DFT results

Crystal; Symmetry; Functional; Remark; Enthalpy of mixing ΔH_mix from the P3m1 end members InGaSb2 and AlGaSb2 [meV per atom]
trigonal Ga3In2AlSb6; P31m; revPBE; doubtful: it includes the strain energy of another functional's geometry; -2.408